| crystal | symmetry | case | functional | density of states within about 0.2 eV of the Fermi level [states/eV per atom] |
|---|---|---|---|---|
| Ti2W | I4/mmm | (110) surface, 13.5 Å film | optB88-vdW | 1.595 |
| Hf4C2AsSe | P-6m2 | - | rVV10 | 0.334 |
| monoclinic ordered Ta0.5Nb0.5NiAl2 | #8 | - | HSE | 0.555 |
| PtTa | - | slab cut parallel to the (110) plane, ~9 Å thick ({11-22} of the parent hexagonal lattice), outermost Pt replaced by Pd | GGA-PBEsol | 0.791 |